Simulation summary

We ran r2SCAN on a CdZr2(103) slab in I4/mmm and found that its work function φ is 4.18 eV.
When CdTi2C MAX phase is calculated with r2SCAN, from the Fermi surface, the average plasma frequency ω_p is 4.16 eV.
We ran r2SCAN on SnTiO4 in Cmmm and found that its electronic contribution to the dielectric constant from r2SCAN is 5.24.
We ran r2SCAN on RuCoF6 in R-3 and found that its largest atom-resolved magnetic moment is 2.64 Bohr magnetons and its net magnetization is 0.00 T.
When RhMgP in P-62m is calculated with G0W0 from r2SCAN, the G0W0 electron lifetime at 2 eV is 6.2 fs, the G0W0 electron inelastic mean free path at 2 eV is 3.0 nm, the G0W0 electron inelastic mean free path at 5 eV is 1.3 nm, the hot-hole lifetime at 2 eV (G0W0) is 7.0 fs and the inelastic scattering length of holes at 2 eV in the G0W0 approximation is 1.4 nm.
We ran r2SCAN on VTaP in Pnma and found that its density is 10.55 g/cm3, its ΔE vs. competing phases is -54 meV atom⁻¹, its cohesive energy of the solid is 6.25 eV atom⁻¹ and its DOS(E_F) is 0.57 per eV per atom.
When Ir3GdB2 in P6/mmm is calculated with r2SCAN, with independent particles, the k (film, λ = 193 nm) is 1.87, the film refractive index at 193 nm is 2.19 and the thickness for OD 3 at 193 nm is 56 nm.
We ran r2SCAN+rVV10 on Ti5C4N in R-3m and found that its volume is 9.9 A^3/atom.
When TlGaTe2 in I4/mcm is calculated with an optimally tuned hybrid (PBE-based), the tuned short-range exact-exchange admixture is 25.6 % and the position variance ⟨r²⟩ − ⟨r⟩² of the tuning Wannier function is 5.73 Å².
When TlPb3Se4 in Pm-3m is calculated with r2SCAN+rVV10, the ΔE_f is -0.58 eV atom⁻¹.
When Be2CaN2 in I4/mcm (gap: HSE06, wavelength: 589, thickness: 500) is calculated with an independent-particle absorption spectrum (r2SCAN, shifted to HSE06's gap), the theoretical absorption onset relative to the band gap is 0.82 eV, the refractive index n (λ = 589 nm) is 2.18 and the optical birefringence at 589 nm is 0.079.
We ran r2SCAN+rVV10 on Zn2TeSe in P-4m2 and found that its κ_lat along the a axis at 300 K from the phonon Boltzmann equation in r2SCAN is 13.46 W/mK, its lattice thermal cond. κ_latt ∥ b (T = 300 K, r2SCAN, Boltzmann eq.) is 13.46 W/mK, its lattice thermal conductivity along the c axis at 300 K (BTE, r2SCAN) is 12.33 W/mK, its phonon mean free path at 50% cumulative lattice thermal conductivity at 300 K (BTE, r2SCAN) is 145.4 nm, its directionally averaged lattice thermal conductivity κ_l at 300 K for a monoisotopic composition (Peierls–Boltzmann equation, r2SCAN) is 13.58 W/mK and its four-phonon (4ph) share of scattering among the phonons responsible for heat transport at 300 K from the Peierls–Boltzmann equation in r2SCAN is 17.0 %.
When Fe2NiO4 in P4122 (temperature: 300) is calculated with Boltzmann equation in r2SCAN+U (remark: without scattering by spins), the average lattice thermal conductivity at 300 K (r2SCAN+U) is 27.2 W/mK, the lattice thermal conductivity along the least conductive direction at 300 K (BTE, r2SCAN+U) is 26.64 W/mK and the κ_L,max/κ_L,min at 300 K from the r²SCAN+U phonon BTE is 1.06. As measured, Fe2NiO4 (inverse spinel, Fd-3m) has a thermal conductivity of 3.8 W/(m K) (298 K, approximate value).
We ran a fit to the RPA's screening (on r2SCAN's bands) on NbAl3Sr3Si2O14 in P321 and found that its screening parameter μ is 1.40 Å⁻¹.
We ran r2SCAN on a Cu4CaP2(201) slab in P42/mnm and found that its work function φ is 4.18 eV.
We ran r2SCAN on La2ZnIrO6 in P21/c and found that its theoretical lowest direct bandgap is 0.21 eV.
When an Ag3Mg5(211) slab in I4/mcm is calculated with r2SCAN, the surface formation energy is 0.94 J/m^2.
We ran r2SCAN on PdCaSr2 in Pnma and found that its volume is 36.8 A^3/atom.
When Ge8Te7S in R3m is calculated with r2SCAN+rVV10, the volume is 26.6 A^3/atom.
We ran optB86b-vdW on Rb2GeBr2F4 in I4/mmm and found that its ΔE_f is -2.26 eV atom⁻¹.
We ran Meep, on r2SCAN with the gap of HSE06 on HfAgRbTe3 in P21/m and found that its wire-grid PER at 193 nm is 24.4 dB and its WGP transmission T (λ = 193 nm) is 28 %.
When PrTl3S3 in P21/m is calculated with HSE06, the volume is 32.5 A^3/atom.
When wurtzite-stannite CdCu2GeS4 is calculated with a fit to the RPA's screening (on r2SCAN's bands), the screening parameter μ is 1.27 Å⁻¹.
When rhombohedral AlBiO3 in R3c is calculated with an optimally tuned hybrid with spin-orbit coupling, the theoretical bandgap is 4.05 eV.